Calculated properties

According to DD-r2SCANH, C<sub>24</sub>H<sub>16</sub>S<sub>2</sub> [#14] (1.5 GPa) has a theoretical minimum direct energy gap of 3.139 eV.

At the PBEsol level, SnZn<sub>8</sub> [#139] (remark: doubtful: the cell is unstable against strain in DFT) shows an elastic stiffness constant C<sub>11</sub> of 78.34 GPa, an elastic stiffness constant C<sub>12</sub> of 114.3 GPa, an elastic stiffness constant C<sub>13</sub> of 46.87 GPa, an elastic stiffness constant C<sub>33</sub> of 134.4 GPa and an elastic stiffness constant C<sub>44</sub> of -6.29 GPa.

According to HSE06, PbCaGe<sub>2</sub>O<sub>6</sub> [#225] has a theoretical bandgap energy of 1.49 eV.

According to AM05, ZnAuY<sub>4</sub> [#123] (remark: doubtful: it includes the strain energy of another functional's geometry) has a formation energy from the elements of -0.35 eV per atom.

According to r2SCAN, GaZn<sub>2</sub>Pd<sub>4</sub>Mg [#65] (4 GPa) has a near-Fermi-level density of states (DOS, window half-width ≈ 0.4 eV) of 0.290 states/eV per atom.

According to HSE03, PdNiV<sub>6</sub> [#200] has a theoretical bandgap energy of 0.00 eV.

According to r2SCAN+rVV10, Re<sub>2</sub>W<sub>2</sub>S<sub>3</sub>Te<sub>5</sub> [#156] (remark: doubtful) has a formation energy from the elements of -0.16 eV per atom.

According to r2SCAN+rVV10, Ti<sub>2</sub>Se<sub>3</sub> [#166] (uniaxially strained by -1% along [11-20]) has a cell volume per atom of 20.4 Å³ per atom.

At the HSE12s level, ordered Cr<sub>2</sub>Al<sub>0.5</sub>Ga<sub>0.5</sub> [#129] shows a near-Fermi-level density of states (DOS, window half-width ≈ 0.4 eV) of 0.470 states/eV per atom.

At the r2SCAN level, SnNaF<sub>2</sub>I [#11] shows a theoretical minimum direct energy gap of 3.371 eV.

At the HSE06 level, GaIn<sub>2</sub>Sb<sub>3</sub> [#12] (C2/m configuration) (remark: doubtful: it includes the strain energy of another functional's geometry) shows a ΔE relative to the Immm configuration of -5.367 meV per atom.

At the rev-vdW-DF2 level, Zr<sub>3</sub>Te<sub>2</sub>Se [#12] shows a formation energy from the elements of -1.01 eV per atom.

At the PBEsol level, HgIrO<sub>4</sub> [#10] shows a calculated density of 8.917 g/cm³, an average distance from each atom to its closest neighbor of 1.976 Å, a lattice parameter along the a axis of 4.467 Å, a cell length b of 3.103 Å, a c-axis lattice parameter of 6.138 Å and a lattice angle β of the conventional cell of 91.30 degrees.

According to AM05, InPd<sub>5</sub>Hf<sub>4</sub> [#123] (remark: doubtful: it includes the strain energy of another functional's geometry) has a formation energy from the elements of -0.63 eV per atom.

According to PET-OMat-S (machine-learned potential), W6CoPtNi4 [Amm2] (remark: without LO-TO splitting) has a highest phonon wavenumber at q = 0 (without LO–TO splitting) of 233 cm⁻¹.

At the r2SCAN level, SnCu<sub>2</sub>SrSb<sub>2</sub> [#164] shows a near-Fermi-level density of states (DOS, window half-width ≈ 0.2 eV) of 0.153 states/eV per atom, a G<sub>VRH</sub> of 25.04 GPa, a Hill-averaged Young's modulus of 65.33 GPa, an elastic stiffness constant C<sub>11</sub> of 106.6 GPa, an elastic stiffness constant C<sub>12</sub> of 56.45 GPa and an elastic stiffness constant C<sub>13</sub> of 35.42 GPa.